First-principles data

VO2 [C2/m] | r2SCAN | net magnetic moment: 0.3 μB per atom
samarium arsenate [I4_1/a], (001) in-plane biaxial strain of +1.6% | PBEsol+SOC | net magnetic moment: 0.8 μB per atom
manganese phosphide Mn3P [Cmcm], under uniaxial strain of -1.6% in the [010] direction | PBEsol | net magnetic moment: 0.3 μB per atom
Th2FeSnN2As2 [P-4m2] | PBEsol | net magnetic moment: 0.2 μB per atom
Mo2TiSe6 [P-31m], on the lattice of Zr2TiSe6 | HSE06 | net magnetic moment: 0.4 μB per atom
sodium chromium hydride Na3CrH6 [C2/m], (001) in-plane biaxial strain of -1% | LDA | net magnetic moment: 0.3 μB per atom
Co-In compound CoIn [Pm-3m] | HSE06 | net magnetic moment: 0.9 μB per atom
Fe-Co-Pt compound Fe3CoPt2 [P2/m], (010) in-plane biaxial strain of -3.6% | PBEsol | net magnetic moment: 1.8 μB per atom
MoSbF6 [P3] | PBEsol (remark: not the ground state) | net magnetic moment: 0.4 μB per atom
Rh-Co-Ni-Pt compound RhCoNi2Pt2 [Cm] | HSE06 | net magnetic moment: 1.0 μB per atom
C16H24Br4CuN2 [C2], on the lattice of C16H24Cl4CuN2 | rVV10 | net magnetic moment: 0.0 μB per atom
cesium manganese bromide [Pm-3m] | SCAN | net magnetic moment: 0.0 μB per atom